First-principles data

Ba3PuTe4 [Cmmm] was studied in r2SCAN+rVV10, where its magnetic moment per atom equals 0.73 μB/atom.
Within r2SCAN meta-GGA, Ni2Pt2Cu [Immm] is found to have a formation energy from the elements of -0.04 eV/atom.
Within r2SCAN+U, Tl5U2Br12 [C2/m] is found to have an avg. Bader vol. (Tl) of 34.7 Å³, an avg. Bader vol. (U) of 21.5 Å³ and an avg. Bader vol. (Br) of 41.4 Å³.
LaLu3S6 [P21/m] was studied in r2SCAN meta-GGA, where its EFG tensor eigenvalue Vzz for La equals -3.76 ×10²¹ V/m², its La-site field-gradient asymmetry parameter equals 0.30, its modulus of the lanthanum nuclear quadrupole coupling e²Qq/h equals 18.8 MHz and its highest zero-field quadrupole resonance frequency of the La nuclei equals 3.98 MHz.
Within r2SCAN meta-GGA, ZrMnGa [Imma] is found to have an avg. Bader vol. (Zr) of 16.7 Å³, an avg. Bader vol. (Mn) of 15.8 Å³ and an avg. Bader vol. (Ga) of 18.6 Å³.
CaNi2AsP [I4mm] was studied in r2SCAN meta-GGA, where its absorption cross section per particle volume (C_abs/V) for a small sphere immersed in water, 400 to 700 nm equals 23 μm²/μm³ and its absorption cross section per particle volume (C_abs/V) for a small sphere immersed in water, 700 to 1350 nm equals 8.5 μm²/μm³.
La2Ir4SnSb3 [P-4m2] was studied in r2SCAN meta-GGA, where its interband contribution to ε2 at 0.5 eV equals 30, its interband contribution to ε2 at 0.75 eV equals 19, its interband contribution to ε2 at 1 eV equals 19, its interband contribution to ε2 at 1.25 eV equals 24, its interband contribution to ε2 at 1.5 eV equals 18 and its interband contribution to ε2 at 2 eV equals 14.
Within r2SCAN meta-GGA, HfTi3Cu2 [P4mm] is found to have a single-crystal elastic constant C11 of 211 GPa, a single-crystal elastic constant C12 of 77.6 GPa, a single-crystal elastic constant C13 of 108 GPa, a single-crystal elastic constant C33 of 173 GPa, a single-crystal elastic constant C44 of 80.5 GPa and a single-crystal elastic constant C66 of 50.2 GPa.
Within r2SCAN+rVV10, GdInPo2 [R-3m] is found to have a mean atomic volume of 35.8 Å³ per atom.
BaAuS6 [P-1] was studied in r2SCAN+rVV10 shifted to the HSE06 gap, where its static refractive index n(0) equals 3.81, its high-frequency relative permittivity equals 14.5, its n(589 nm) equals 2.65, its birefringence in the long-wavelength limit equals 1.795, its optical birefringence at 589 nm equals 0.654 and its direct absorption edge (α = 1 μm⁻¹) equals 0.84 eV.
Rb2Mg2InBr7 [I4/mmm] was studied in r2SCAN+rVV10, where its avg. Bader vol. (Rb) equals 29.2 Å³, its avg. Bader vol. (Mg) equals 5.8 Å³, its avg. Bader vol. (In) equals 31.7 Å³ and its avg. Bader vol. (Br) equals 38.3 Å³.
Cs2LiIrCl6 [P-3m1] was studied in r2SCAN+rVV10, where its avg. Bader vol. (Cs) equals 35.8 Å³, its avg. Bader vol. (Li) equals 3.4 Å³, its avg. Bader vol. (Ir) equals 14.8 Å³ and its avg. Bader vol. (Cl) equals 28.5 Å³.
TiV2Mo6 [C2/m] was studied in r2SCAN meta-GGA, where its ρλ along the worst axis equals 11.1 ×10⁻¹⁶ Ω m².
Au2GaBi [C2/m] was studied in r2SCAN meta-GGA, where its formation energy from the elements equals -0.06 eV/atom.
Within r2SCAN meta-GGA, SnVS2 [R-3m] is found to have an interband contribution to ε2 at 3 eV of 8.3 and an interband contribution to ε2 at 5 eV of 9.1.
The 119Sn Mössbauer resonance in Ca3PdSn3 [C2/m] was studied in r2SCAN meta-GGA, where its site-averaged isomer shift δIS (CaSnO3 or SnO2 reference) equals 1.94 mm/s.